First-principles data

Crystal; Symmetry; Method; Specific surface energy [J/m2]
hexagonal Zr₅Ir₃ (101̄2) surface; P6₃/mcm; r2SCAN; 1.70